First-principles data

- the transition state of the gas-phase ligand exchange Rh(C2H4)2(acac) + GeH4 → RhH(C2H4)2 + GeH3OC(CH3)(CHC(CH3)(O)), singlet path, step 2 of 2; acac: acetylacetonate: ωB97X-D3(BJ) d(Rh–O) for the bond broken by the reaction 2.21 Å, Mayer bond order (MBO) of the Rh–O bond cleaved during the reaction 0.38, d(Ge–H) for the bond broken by the reaction 2.80 Å, Mayer bond order (MBO) of the Ge–H bond cleaved during the reaction 0.04, rhodium–hydrogen distance for the bond that the reaction forms 1.56 Å, MBO of the Rh–H bond that forms in the reaction 0.87